Computed values

compound & space group & case & functional & remark & result \\
\hline
MgZn2-type ScRu2 & - & structure optimized with r2SCAN & LAK & - & resistivity–mean free path product for transport along a, constant-λ approximation 14.1 ×10⁻¹⁶ Ω m²; ρ₀λ product along c (constant mean free path approximation) 6.68 ×10⁻¹⁶ Ω m²; constant-mean-free-path ρλ (harmonic mean over the three principal axes) 10.3 ×10⁻¹⁶ Ω m² \\
LiAg2Ge & Fm-3m & structure optimized with r2SCAN & r2SCAN meta-GGA & - & ρ₀λ product (constant mean free path approximation) 11.8 ×10⁻¹⁶ Ω m² \\
Li2Sb & P-62c & structure optimized with r2SCAN & r2SCAN meta-GGA & - & resistivity–mean free path product for transport along a, constant-λ approximation 333 ×10⁻¹⁶ Ω m²; ρ₀λ product along c (constant mean free path approximation) 21.4 ×10⁻¹⁶ Ω m²; constant-mean-free-path ρλ (harmonic mean over the three principal axes) 56.9 ×10⁻¹⁶ Ω m² \\
LuPd2Ge & Pnma & DFT structure at the r2SCAN level, a axis longest and c shortest & r²SCAN with spin–orbit coupling & - & resistivity–mean free path product for transport along a, constant-λ approximation 42.4 ×10⁻¹⁶ Ω m²; ρλ along the b axis at constant λ 21.8 ×10⁻¹⁶ Ω m²; ρ₀λ product along c (constant mean free path approximation) 45.2 ×10⁻¹⁶ Ω m²; constant-mean-free-path ρλ (harmonic mean over the three principal axes) 32.8 ×10⁻¹⁶ Ω m² \\
BaMgGe & P4/nmm & r2SCAN structure & HSE06 hybrid DFT & its Fermi surface is small, so slight doping could change this greatly & resistivity–mean free path product for transport along a, constant-λ approximation 150 ×10⁻¹⁶ Ω m²; ρ₀λ product along c (constant mean free path approximation) 368 ×10⁻¹⁶ Ω m²; constant-mean-free-path ρλ (harmonic mean over the three principal axes) 187 ×10⁻¹⁶ Ω m² \\
CrB-type zirconium monosilicide & - & - & GGA-PBEsol & not checked against measurements & resistivity–mean free path product for transport along a, constant-λ approximation 25.3 ×10⁻¹⁶ Ω m²; ρλ along the b axis at constant λ 22.7 ×10⁻¹⁶ Ω m²; ρ₀λ product along c (constant mean free path approximation) 20.7 ×10⁻¹⁶ Ω m²; direction-averaged ρ₀λ product (constant mean free path approximation) 22.7 ×10⁻¹⁶ Ω m² \\
Ni2Ga & P63/mmc & structure optimized with r2SCAN & GGA-PBEsol & the lattice has imaginary phonons at 295 K in one or more functionals & resistivity–mean free path product for transport along a, constant-λ approximation 9.38 ×10⁻¹⁶ Ω m²; ρ₀λ product along c (constant mean free path approximation) 23.8 ×10⁻¹⁶ Ω m²; constant-mean-free-path ρλ (harmonic mean over the three principal axes) 11.8 ×10⁻¹⁶ Ω m² \\
orthorhombic copper germanium selenide & Imm2 & crystal structure from r2SCAN, cell edges a, c, b in order of increasing length & GGA-PBEsol & it has a gap, or nearly one, in some functional, so may be no metal & resistivity–mean free path product for transport along a, constant-λ approximation 60.6 ×10⁻¹⁶ Ω m²; ρλ along the b axis at constant λ 199 ×10⁻¹⁶ Ω m²; ρ₀λ product along c (constant mean free path approximation) 108 ×10⁻¹⁶ Ω m²; constant-mean-free-path ρλ (harmonic mean over the three principal axes) 97.5 ×10⁻¹⁶ Ω m² \\
TlCu2Se2 & I4/mmm & r2SCAN structure & LAK & - & resistivity–mean free path product for transport along a, constant-λ approximation 17.4 ×10⁻¹⁶ Ω m²; ρ₀λ product along c (constant mean free path approximation) 70.7 ×10⁻¹⁶ Ω m²; constant-mean-free-path ρλ (harmonic mean over the three principal axes) 23.2 ×10⁻¹⁶ Ω m² \\
La3Ni3Zn & Cmcm & r2SCAN structure, axes a < b < c & LAK & - & resistivity–mean free path product for transport along a, constant-λ approximation 14.9 ×10⁻¹⁶ Ω m²; ρλ along the b axis at constant λ 28.4 ×10⁻¹⁶ Ω m²; ρ₀λ product along c (constant mean free path approximation) 23.8 ×10⁻¹⁶ Ω m²; constant-mean-free-path ρλ (harmonic mean over the three principal axes) 20.8 ×10⁻¹⁶ Ω m² \\
YRhSn & P-62m & r2SCAN structure & HSE06 hybrid DFT & - & resistivity–mean free path product for transport along a, constant-λ approximation 27.2 ×10⁻¹⁶ Ω m²; ρ₀λ product along c (constant mean free path approximation) 14.5 ×10⁻¹⁶ Ω m²; constant-mean-free-path ρλ (harmonic mean over the three principal axes) 21.0 ×10⁻¹⁶ Ω m² \\
Ti5Ge3 & P63/mcm & structure optimized with r2SCAN & HSE06 hybrid DFT & - & resistivity–mean free path product for transport along a, constant-λ approximation 30.1 ×10⁻¹⁶ Ω m²; ρ₀λ product along c (constant mean free path approximation) 18.9 ×10⁻¹⁶ Ω m²; constant-mean-free-path ρλ (harmonic mean over the three principal axes) 25.2 ×10⁻¹⁶ Ω m² \\
La2PI2 & P-3m1 & structure optimized with r2SCAN & r²SCAN with spin–orbit coupling & without dispersion, so weakly bound layers or chains may lie too far apart & resistivity–mean free path product for transport along a, constant-λ approximation 25.6 ×10⁻¹⁶ Ω m²; ρ₀λ product along c (constant mean free path approximation) 2010 ×10⁻¹⁶ Ω m²; constant-mean-free-path ρλ (harmonic mean over the three principal axes) 38.1 ×10⁻¹⁶ Ω m² \\
LaRh3 & P63/mmc & structure optimized with r2SCAN & r2SCAN meta-GGA & - & resistivity–mean free path product for transport along a, constant-λ approximation 12.5 ×10⁻¹⁶ Ω m²; ρ₀λ product along c (constant mean free path approximation) 14.9 ×10⁻¹⁶ Ω m²; constant-mean-free-path ρλ (harmonic mean over the three principal axes) 13.2 ×10⁻¹⁶ Ω m² \\
tantalum digermanide & P6222 & structure optimized with r2SCAN & GGA-PBEsol & - & resistivity–mean free path product for transport along a, constant-λ approximation 16.2 ×10⁻¹⁶ Ω m²; ρ₀λ product along c (constant mean free path approximation) 19.8 ×10⁻¹⁶ Ω m²; constant-mean-free-path ρλ (harmonic mean over the three principal axes) 17.2 ×10⁻¹⁶ Ω m² \\
LiRuGa2 & Fm-3m & - & LAK & not checked against measurements & ρ₀λ product (constant mean free path approximation) 8.81 ×10⁻¹⁶ Ω m² \\
Ti3B4 & Immm & - & LAK & not checked against measurements & resistivity–mean free path product for transport along a, constant-λ approximation 8.68 ×10⁻¹⁶ Ω m²; ρλ along the b axis at constant λ 19.6 ×10⁻¹⁶ Ω m²; ρ₀λ product along c (constant mean free path approximation) 22.2 ×10⁻¹⁶ Ω m²; direction-averaged ρ₀λ product (constant mean free path approximation) 14.2 ×10⁻¹⁶ Ω m² \\
MgAg2Cd & Fm-3m & - & GGA-PBEsol & not checked against measurements & ρ₀λ product (constant mean free path approximation) 9.19 ×10⁻¹⁶ Ω m² \\
Pd5HgAs & P4/mmm & structure optimized with r2SCAN & HSE06 hybrid DFT & - & resistivity–mean free path product for transport along a, constant-λ approximation 14.8 ×10⁻¹⁶ Ω m²; ρ₀λ product along c (constant mean free path approximation) 13.5 ×10⁻¹⁶ Ω m²; constant-mean-free-path ρλ (harmonic mean over the three principal axes) 14.3 ×10⁻¹⁶ Ω m² \\
bcc barium & - & structure optimized with r2SCAN & r²SCAN with spin–orbit coupling & the structure isn't fully relaxed & ρ₀λ product (constant mean free path approximation) 25.8 ×10⁻¹⁶ Ω m² \\
IrGa2 & Cmcm & crystal structure from r2SCAN, cell edges a, c, b in order of increasing length & LAK & - & resistivity–mean free path product for transport along a, constant-λ approximation 9.52 ×10⁻¹⁶ Ω m²; ρλ along the b axis at constant λ 62.0 ×10⁻¹⁶ Ω m²; ρ₀λ product along c (constant mean free path approximation) 55.2 ×10⁻¹⁶ Ω m²; constant-mean-free-path ρλ (harmonic mean over the three principal axes) 21.5 ×10⁻¹⁶ Ω m² \\
α-titanium & P63/mmc & structure optimized with r2SCAN & LAK & the lattice has imaginary phonons at 295 K in one or more functionals & resistivity–mean free path product for transport along a, constant-λ approximation 13.2 ×10⁻¹⁶ Ω m²; ρ₀λ product along c (constant mean free path approximation) 10.8 ×10⁻¹⁶ Ω m²; constant-mean-free-path ρλ (harmonic mean over the three principal axes) 12.3 ×10⁻¹⁶ Ω m² \\
SrIn3 & P63/mmc & structure optimized with r2SCAN & HSE06 hybrid DFT & - & resistivity–mean free path product for transport along a, constant-λ approximation 16.8 ×10⁻¹⁶ Ω m²; ρ₀λ product along c (constant mean free path approximation) 9.95 ×10⁻¹⁶ Ω m²; constant-mean-free-path ρλ (harmonic mean over the three principal axes) 13.7 ×10⁻¹⁶ Ω m² \\
orthorhombic nickel monosilicide & Pnma & - & r2SCAN meta-GGA & not checked against measurements & resistivity–mean free path product for transport along a, constant-λ approximation 10.6 ×10⁻¹⁶ Ω m²; ρλ along the b axis at constant λ 13.1 ×10⁻¹⁶ Ω m²; ρ₀λ product along c (constant mean free path approximation) 14.6 ×10⁻¹⁶ Ω m²; direction-averaged ρ₀λ product (constant mean free path approximation) 12.6 ×10⁻¹⁶ Ω m² \\